Within harmonic transition-state theory on r²SCAN+rVV10//rev-vdW-DF2, the reaction Ru(Me-amd)* + H* → Ru* + HMe-amd* on Ru(10-15) (HMe-amd: N,N'-dimethylacetamidine, Me-amd: N,N'-dimethylacetamidinate) (remark: the same calculation in rev-vdW-DF2 missed its lab check on barriers; the saddle is only one stage's, and another may be higher; DFT didn't follow the whole path) is found to have a log10 k_fwd (s⁻¹ per site, unit coverages) at 200 °C of -6.1, a log10 k_fwd (s⁻¹ per site, unit coverages) at 300 °C of -3.0, a log10 k_fwd (s⁻¹ per site, unit coverages) at 400 °C of -0.8 and a log10 of the reverse reaction rate per site in s⁻¹ at unit coverages and 300 °C of 2.1.
Within harmonic transition-state theory on rev-vdW-DF2, the decomposition of surface-bound MoO2Br2 to surface-bound MoO2Br and Br on Mo(110) already carrying 5.3 Br adatoms per nm² (cell cross-section 1.12 nm^2) (remark: this method missed its lab check on clean surfaces' barriers; the layer rearranges into a higher form than its reference, and a lower one may exist; the barrier may be too high, as the path starts above the reactants' lowest state; may be too fast, as any rise to the separated fragments isn't counted) is found to have a log10 of the forward rate coefficient in s⁻¹ at 200 °C of 7.8, a log10 of the forward rate coefficient in s⁻¹ at 300 °C of 8.6 and a log10 of the forward rate coefficient in s⁻¹ at 400 °C of 9.2.